Simulation summary

Within ωB97M-V//ωB97X-D3(BJ), gaseous SeH(CF3) (name: hydrido(trifluoromethyl)selenium) is found to have a Se 4p weight in the hole orbital created by vertical ionization of 95 % and a r_rms (ionized orbital, vertical ionization) of 1.4 Å. gaseous SeHBr (name: bromohydridoselenium) was studied in ωB97M-V//ωB97X-D3(BJ), where its Se 4p weight in the hole orbital created by vertical ionization equals 74 %, its Br 4p weight in the hole orbital created by vertical ionization equals 26 % and its r_rms (ionized orbital, vertical ionization) equals 1.7 Å. gaseous SeEt2 (name: diethylselenium) was studied in ωB97M-V//ωB97X-D3(BJ), where its Se 4p weight in the hole orbital created by vertical ionization equals 92 %, its H 1s weight in the hole orbital created by vertical ionization equals 4 % and its r_rms (ionized orbital, vertical ionization) equals 1.6 Å. gaseous Se(vinyl) (name: vinylselenium) was studied in ωB97M-V//ωB97X-D3(BJ), where its Se 4p weight in the hole orbital created by vertical ionization equals 96 % and its r_rms (ionized orbital, vertical ionization) equals 1.4 Å. gaseous SeOCl (name: chlorooxoselenium) was studied in ωB97M-V//ωB97X-D3(BJ), where its Se 4p weight in the hole orbital created by vertical ionization equals 55 %, its O 2p weight in the hole orbital created by vertical ionization equals 34 %, its Cl 3p weight in the hole orbital created by vertical ionization equals 10 % and its r_rms (ionized orbital, vertical ionization) equals 1.6 Å. gaseous Se(CF3) (name: (trifluoromethyl)selenium) was studied in ωB97M-V//ωB97X-D3(BJ), where its Se 4p weight in the hole orbital created by vertical ionization equals 95 % and its r_rms (ionized orbital, vertical ionization) equals 1.4 Å. Within ωB97M-V//ωB97X-D3(BJ), gaseous SeMe(SMe) (name: (methanethiolato)(methyl)selenium) is found to have a Se 4p weight in the hole orbital created by vertical ionization of 84 %, a S 3p weight in the hole orbital created by vertical ionization of 6 %, a H 1s weight in the hole orbital created by vertical ionization of 4 % and a r_rms (ionized orbital, vertical ionization) of 1.7 Å. gaseous SeH(SH) (name: hydrido(sulfanyl)selenium) was studied in ωB97M-V//ωB97X-D3(BJ), where its Se 4p weight in the hole orbital created by vertical ionization equals 92 % and its r_rms (ionized orbital, vertical ionization) equals 1.5 Å.